compound  system  theory  remark  E_rem, lowest value among the sites found, any ligands sourced from the surface [eV]
silicon (100) surface, initially bare with p(2×2) buckled dimers, with 10.2 × 10¹⁴ H atoms/cm² adsorbed  removal of one surface atom as SiH2(g), 1.18 nm² slab cell  RPBE//r²SCAN+rVV10  not checked against measurements; a rebuilt layer, which a real surface needn't reach; an upper bound  3.80
clean Al(110) surface after uptake of 4.4 O atoms/nm²  removal of one surface atom as AlO(g), 0.90 nm² slab cell  rev-vdW-DF2//r²SCAN+rVV10  not checked against measurements; a rebuilt layer, which a real surface needn't reach; an upper bound  5.80
clean Cu(111) surface after uptake of 13.7 Cl atoms/nm²  removal of one surface atom as CuCl(g), 0.66 nm² slab cell  r²SCAN+rVV10  not checked against measurements; a rebuilt layer, which a real surface needn't reach; an upper bound  3.09
initially bare α-quartz SiO2(0001), closed by siloxane bridges, after adsorbing 2.8 HBr per nm²  removal of one surface atom as H2O(g), 1.44 nm² cell  rev-vdW-DF2//r²SCAN+rVV10  not checked against measurements; a rebuilt layer, which a real surface needn't reach; an upper bound  2.56